crystal & symmetry & system & method & remark & result \\
\hline
Sc$_{3}$CoAl$_{5}$ & Amm2, #38 & Ir-on-Co substitution, substituted fraction x = 1/4 & optPBE-vdW & - & DOS within ~0.4 eV of E$_{F}$ 0.543 states/eV per atom \\
Ta3Zn2N & P4132 & Nb substituting for Ta, 1 in 12 & HSE & - & theoretical ε(lowest unoccupied) − ε(highest occupied) 0.000 eV \\
Nb$_{2}$AlSb$_{3}$ & P$\bar{4}$m2, #115 & - & r2SCAN+SOC & - & DOS within ~0.4 eV of E$_{F}$ 0.250 states/eV per atom \\
LaBrI$_{2}$ (110) & P2$_{1}$/m, #11 & t$_{film}$ = 11.6 Å & BLYP+D3(BJ) & - & electron affinity 3.85 eV \\
In$_{3}$GaTe$_{3}$S & P1, #1 & - & GGA-PBEsol & - & DOS within ~0.4 eV of E$_{F}$ 0.399 states/eV per atom \\
Ti$_{2}$Pd$_{2}$In (100) & P4/mbm, #127 & t$_{film}$ = 11.0 Å & r²SCAN & - & DOS within ~0.2 eV of E$_{F}$ 1.026 states/eV per atom \\
Zr2FePtSb2 & I-42d & - & MS0 & doubtful: it includes the strain energy of another functional's geometry & E$_{f}$ -0.90 eV per atom \\
SrCaSn & P31m, #157 & neutral Sn vacancy defect (next to 6 Ca and 3 Sr), vs. pure elements, 27 atoms/cell & GGA-PBEsol & doubtful & formation energy 3.28 eV \\
LaRh$_{2}$NiB & P2/m, #10 & Co-on-Ni substitution, substituted fraction x = 1/6 & SOGGA & - & DOS within ~0.4 eV of E$_{F}$ 0.272 states/eV per atom \\
CoPt$_{4}$Cu$_{5}$ & P$\bar{1}$, #2 & - & vdW-DF-C09 & - & magnetic moment 0.26 Bohr magnetons per atom \\
V$_{3}$W$_{6}$Cr$_{2}$ & - & slab cut parallel to the (110) plane, approximately 8 Å thick, indexed in the unit cell of the ordered structure & GGA-PBEsol & - & DOS within ~0.2 eV of E$_{F}$ 0.862 states/eV per atom \\
Y3PdAl3Si2 & - & (10-10) film, about 12 Å thick (on the ordered crystal's own axes), with Gd for the outermost Y & r²SCAN & - & magnetic moment 0.79 Bohr magnetons per atom \\